Calculated properties

According to HSE06 (partly with r2SCAN force constants) + T-matrix and Boltzmann transport, a substitutional Zn impurity at the C site in 4H-silicon carbide (4H polytype, hexagonal (h) C site, neutral, 2 unpaired electrons, averaged over directions) (remark: the same calculation in r2SCAN missed its lab check; leaves out scattering by the defect's spin or reorientation; may not be converged in the phonon mesh; from a small supercell, whose images affect the defect strongly) has a lattice thermal conductivity at 300 K (1e17 defects/cm³) of 465 W/(m K), a lattice thermal conductivity at 300 K (1e18 defects/cm³) of 424 W/(m K), a lattice thermal conductivity at 300 K (1e19 defects/cm³) of 297 W/(m K) and a lattice thermal conductivity at 300 K (1e20 defects/cm³) of 138 W/(m K). According to r2SCAN + T-matrix and Boltzmann transport, a substitutional Zr impurity at the In site in zinc-blende indium phosphide (charge +1, no free-carrier scattering, 1e20 defects/cm³) (remark: this method missed its lab check on dopants that give free carriers; the defect's scattering is probably a little low) has a lattice thermal conductivity at 300 K (with only the defect's force-constant change) of 32.2 W/(m K). According to r2SCAN + T-matrix and Boltzmann transport, a substitutional B impurity at the Ga site in wurtzite gallium nitride (space group P6₃mc) (neutral, 1e20 defects/cm³) (remark: this method missed its lab check) has a lattice thermal conductivity at 300 K (perpendicular to c) of 155 W/(m K) and a lattice thermal conductivity at 300 K (along c) of 151 W/(m K). According to PBEsol (partly with r2SCAN force constants) + T-matrix and Boltzmann transport, Mg on Zn's site in zinc-blende ZnSe (space group F-43m) (neutral, 1e20 defects/cm³) (remark: the same calculation in r2SCAN missed its lab check) has a lattice thermal conductivity at 300 K (with only the defect's mass change) of 17.1 W/(m K) and a lattice thermal conductivity at 300 K (with only the defect's force-constant change) of 17.0 W/(m K). According to r2SCAN + T-matrix and Boltzmann transport, a substitutional B impurity at the P site in cubic gallium phosphide (charge -2, no free-carrier scattering, 1e20 defects/cm³) (remark: this method missed its lab check on dopants that give free carriers) has a lattice thermal conductivity at 300 K (with only the defect's mass change) of 96.9 W/(m K). At the PBEsol (partly with r2SCAN force constants) + T-matrix and Boltzmann transport level, a substitutional C impurity at the N site in beta-silicon nitride (2c (on the threefold axis) N site, neutral, 1 unpaired electron, 1e20 defects/cm³, averaged over directions) (remark: the same calculation in r2SCAN missed its lab check; leaves out scattering by the defect's spin or reorientation; this method makes the pure crystal's conductivity far too high) shows a lattice thermal conductivity at 300 K (with only the defect's mass change) of 162 W/(m K) and a lattice thermal conductivity at 300 K (with only the defect's force-constant change) of 138 W/(m K). According to r2SCAN + T-matrix and Boltzmann transport, Li at an interstitial site in C (carbon) (space group Fd3̄m) (charge +1, no free-carrier scattering) (remark: this method missed its lab check on dopants that give free carriers) has a lattice thermal conductivity at 300 K (1e17 defects/cm³) of 2340 W/(m K), a lattice thermal conductivity at 300 K (1e18 defects/cm³) of 2300 W/(m K), a lattice thermal conductivity at 300 K (1e19 defects/cm³) of 2050 W/(m K), a lattice thermal conductivity at 300 K (1e20 defects/cm³) of 1300 W/(m K) and a lattice thermal conductivity at 300 K (1e21 defects/cm³) of 653 W/(m K). At the r2SCAN + T-matrix and Boltzmann transport level, a substitutional W impurity at the Al site in w-aluminum nitride (charge +1, 2 unpaired electrons, no free-carrier scattering, averaged over directions) (remark: this method missed its lab check on dopants that give free carriers; the defect's scattering is probably a little low; leaves out scattering by the defect's spin or reorientation) shows a lattice thermal conductivity at 300 K (1e17 defects/cm³) of 341 W/(m K), a lattice thermal conductivity at 300 K (1e18 defects/cm³) of 317 W/(m K), a lattice thermal conductivity at 300 K (1e19 defects/cm³) of 239 W/(m K), a lattice thermal conductivity at 300 K (1e20 defects/cm³) of 108 W/(m K) and a lattice thermal conductivity at 300 K (1e21 defects/cm³) of 26.8 W/(m K). According to PBEsol (partly with r2SCAN force constants) + T-matrix and Boltzmann transport, the arsenic monovacancy (V_As) in zinc-blende indium arsenide (space group F4̄3m) (charge +3, no free-carrier scattering, 1e20 defects/cm³) (remark: the same calculation in r2SCAN missed its lab check on dopants that give free carriers; the defect's scattering is probably a little low; the host's gap nearly or wholly closes in this functional; a lower structure may have been missed; this charge state may not be the stable one) has a lattice thermal conductivity at 300 K (free paths limited by boundaries to 20 nm) of 2.02 W/(m K), a lattice thermal conductivity at 300 K (free paths limited by boundaries to 100 nm) of 3.16 W/(m K) and a lattice thermal conductivity at 300 K (free paths limited by boundaries to 1000 nm) of 4.69 W/(m K). At the r2SCAN + T-matrix and Boltzmann transport level, O on As's site in zinc-blende GaAs (space group F-43m) (neutral, 1 unpaired electron, O relaxed off the site, 1e20 defects/cm³) (remark: this method missed its lab check; leaves out scattering by the defect's spin or reorientation) shows a lattice thermal conductivity at 300 K (with only the defect's mass change) of 36.6 W/(m K) and a lattice thermal conductivity at 300 K (with only the defect's force-constant change) of 19.6 W/(m K). According to HSE06 (partly with r2SCAN force constants) + T-matrix and Boltzmann transport, a substitutional Y impurity at the Mg site in MgO (magnesium oxide) (space group Fm3̄m) (charge +1, no free-carrier scattering, 1e20 defects/cm³) (remark: the same calculation in r2SCAN missed its lab check on dopants that give free carriers; the defect's scattering is probably a little low) has a lattice thermal conductivity at 300 K (free paths limited by boundaries to 20 nm) of 16.0 W/(m K), a lattice thermal conductivity at 300 K (free paths limited by boundaries to 100 nm) of 24.2 W/(m K) and a lattice thermal conductivity at 300 K (free paths limited by boundaries to 1000 nm) of 32.2 W/(m K). According to HSE06 (partly with r2SCAN force constants) + T-matrix and Boltzmann transport, a substitutional P impurity at the O site in ZnInGaO₄ (indium gallium zinc oxide) (space group R3m) (ordered model, (3 Ga + 1 Zn)-coordinated O site, charge -1, no free-carrier scattering, 1e20 defects/cm³) (remark: the same calculation in r2SCAN missed its lab check on dopants that give free carriers; the defect's scattering is probably a little low; the real, disordered material conducts heat much less well) has a lattice thermal conductivity at 300 K (perpendicular to c) of 18.0 W/(m K) and a lattice thermal conductivity at 300 K (along c) of 14.0 W/(m K). According to r2SCAN + T-matrix and Boltzmann transport, a substitutional Cl impurity at the O site in sapphire (alumina) (charge +1, no free-carrier scattering, 1e20 defects/cm³, averaged over directions) (remark: this method missed its lab check on dopants that give free carriers) has a lattice thermal conductivity at 300 K (with only the defect's mass change) of 37.9 W/(m K). At the PBEsol (partly with r2SCAN force constants) + T-matrix and Boltzmann transport level, a substitutional H dopant in silicon-I (charge +1, H relaxed off the site, like an interstitial beside a vacancy, no free-carrier scattering) (remark: the same calculation in r2SCAN missed its lab check on dopants that give free carriers; rough, as it's largely extrapolated to long waves; from a small supercell, whose images affect the defect strongly; rough, as an atom is too loosely held to be harmonic; sensitive to a small gap between the defect's levels) shows a lattice thermal conductivity at 300 K (1e21 defects/cm³) of 7.11 W/(m K). At the HSE06 (partly with r2SCAN force constants) + T-matrix and Boltzmann transport level, a substitutional Cr impurity at the B site in cubic boron nitride (charge +1, 2 unpaired electrons, no free-carrier scattering, 1e20 defects/cm³) (remark: the same calculation in r2SCAN missed its lab check on dopants that give free carriers; the defect's scattering is probably a little low; leaves out scattering by the defect's spin or reorientation; from a small supercell, whose images affect the defect strongly) shows a lattice thermal conductivity at 300 K (with only the defect's force-constant change) of 466 W/(m K). At the HSE06 (partly with r2SCAN force constants) + T-matrix and Boltzmann transport level, a substitutional P impurity at the O site in wurtzite beryllium oxide (space group P6₃mc) (charge -1, no free-carrier scattering, 1e20 defects/cm³, averaged over directions) (remark: the same calculation in r2SCAN missed its lab check on dopants that give free carriers; the change in the bonds probably reaches beyond the atoms calculated) shows a lattice thermal conductivity at 300 K (with only the defect's mass change) of 276 W/(m K). According to PBEsol (partly with r2SCAN force constants) + T-matrix and Boltzmann transport, Si on Ga's site in α-Ga2O3 (space group R-3c) (charge +1, no free-carrier scattering, 1e20 defects/cm³, averaged over directions) (remark: the same calculation in r2SCAN missed its lab check on dopants that give free carriers; the defect's scattering is probably a little low) has a lattice thermal conductivity at 300 K (free paths limited by boundaries to 20 nm) of 5.43 W/(m K), a lattice thermal conductivity at 300 K (free paths limited by boundaries to 100 nm) of 8.31 W/(m K) and a lattice thermal conductivity at 300 K (free paths limited by boundaries to 1000 nm) of 12.2 W/(m K). At the PBEsol (partly with r2SCAN force constants) + T-matrix and Boltzmann transport level, a substitutional Be impurity at the Al site in zinc-blende aluminum antimonide (charge -1, no free-carrier scattering) (remark: the same calculation in r2SCAN missed its lab check on dopants that give free carriers; the defect's scattering is probably a little low) shows a lattice thermal conductivity at 300 K (1e17 defects/cm³) of 40.8 W/(m K), a lattice thermal conductivity at 300 K (1e18 defects/cm³) of 40.7 W/(m K), a lattice thermal conductivity at 300 K (1e19 defects/cm³) of 39.8 W/(m K), a lattice thermal conductivity at 300 K (1e20 defects/cm³) of 34.3 W/(m K) and a lattice thermal conductivity at 300 K (1e21 defects/cm³) of 20.4 W/(m K). At the r2SCAN + T-matrix and Boltzmann transport level, a substitutional N impurity at the O site in rutile tin dioxide (space group P4₂/mnm) (charge -1, no free-carrier scattering, 1e20 defects/cm³, averaged over directions) (remark: this method missed its lab check on dopants that give free carriers; the defect's scattering is probably a little low) shows a lattice thermal conductivity at 300 K (free paths limited by boundaries to 20 nm) of 11.6 W/(m K), a lattice thermal conductivity at 300 K (free paths limited by boundaries to 100 nm) of 22.4 W/(m K) and a lattice thermal conductivity at 300 K (free paths limited by boundaries to 1000 nm) of 35.6 W/(m K). According to HSE06 (partly with r2SCAN force constants) + T-matrix and Boltzmann transport, a substitutional P impurity at the O site in c-indium oxide (charge +5, P relaxed off the site, like an interstitial beside a vacancy, no free-carrier scattering, 1e20 defects/cm³) (remark: the same calculation in r2SCAN missed its lab check on dopants that give free carriers; may not be converged in the phonon mesh; rough, as an atom is too loosely held to be harmonic) has a lattice thermal conductivity at 300 K (with only the defect's mass change) of 12.7 W/(m K). At the PBEsol (partly with r2SCAN force constants) + T-matrix and Boltzmann transport level, a vacancy on Zr's site in monoclinic ZrO2 (space group P21/c) (charge -4, no free-carrier scattering, 1e20 defects/cm³, axes a < b < c) (remark: the same calculation in r2SCAN missed its lab check on dopants that give free carriers; the defect's scattering is probably a little low; the change in the bonds probably reaches beyond the atoms calculated; the host's anharmonic force constants fit less well than usual; a lower structure may have been missed; this charge state may not be the stable one) shows a lattice thermal conductivity at 300 K (along a) of 6.81 W/(m K), a lattice thermal conductivity at 300 K (along b) of 8.07 W/(m K) and a lattice thermal conductivity at 300 K (perpendicular to a and b) of 6.15 W/(m K). At the HSE06 (partly with r2SCAN force constants) + T-matrix and Boltzmann transport level, a substitutional Ta impurity at the B site in c-boron phosphide (neutral, 2 unpaired electrons, 1e20 defects/cm³) (remark: the same calculation in r2SCAN missed its lab check; leaves out scattering by the defect's spin or reorientation; from a small supercell, whose images affect the defect strongly) shows a lattice thermal conductivity at 300 K (free paths limited by boundaries to 20 nm) of 24.8 W/(m K), a lattice thermal conductivity at 300 K (free paths limited by boundaries to 100 nm) of 50.4 W/(m K) and a lattice thermal conductivity at 300 K (free paths limited by boundaries to 1000 nm) of 74.9 W/(m K).